First-principles data

1. diamond-cubic Ge, Brᵢ migration, q = +1: CCSD(T) embedded in RPA+ (remark: The program warned of gap_may_close; The program warned of embedding_orbital_count_uncertain and gap_may_close; not checked against measurements) migration barrier (in all three dimensions) 1.70 eV
2. Th(C2O4)2·2H2O (C2/c), (100) surface, ending in H over H, half a plane of O and O: r2SCAN+rVV10 outer atoms move out from slab middle (H) -0.15 Å
3. (011) GdLa₇O₁₂ surface (No. 24), outermost layer LaO₂, subsurface O, 2 La, O, LaO₂ and La₄O₆, from the bulk band edges: HSE06 electron affinity 0.12 eV
4. Rb₂Se₂ (No. 189): r2SCAN+rVV10 with HSE06 band edges (remark: only lower bounds) p type limit above valence band -0.24 eV
5. YNiIn (P-62m), (10-10) surface, ending in Y over Ni: r²SCAN tensile surface stress averaged over directions 0.6 N/m
6. TiZrPb₂O₆ (No. 160), Ruᵢ: DD-RSH-CAM (remark: further charges may be stable) zero phonon line (hole capture at charge +1) 2.58 eV, relaxation energy (hole capture at charge +1) 0.65 eV, mean phonon energy (hole capture at charge +1) 50 meV, lower bound on the Huang Rhys factor (hole capture at charge +1) 13.0, classical barrier to nonradiative capture (hole capture at charge +1) 1.42 eV, emission peak if radiative (hole capture at charge +1) 1.93 eV
7. zinc-blende SiGe, Sn_Ge-Hᵢ pair, an ordered alloy: HSE06 (remark: Sn_Ge(0) can rearrange into a lower defect) binding energy (positive if they attract) (Sn_Ge(0) + H_i(-1) → Sn_Ge–H_i(-1)) 0.10 eV
8. Pr₂O₂Te (No. 139), Sm_Pr: r2SCAN with HSE06 band edges (remark: 4f levels left out) transition level above valence band (+1/0) 0.03 eV, transition level below conduction band (+1/0) 2.33 eV